With RPBE//r2SCAN+rVV10, we obtain for the removal of one surface atom as CCl4(g) on initially bare 4H-SiC(11-20), after adsorbing 14.9 Cl per nm² (1.07 nm² cell) (remark: not checked against measurements; a rebuilt layer, which a real surface needn't reach; an upper bound) a removal energy at the easiest site found, with any ligands taken from the surface of 5.25 eV.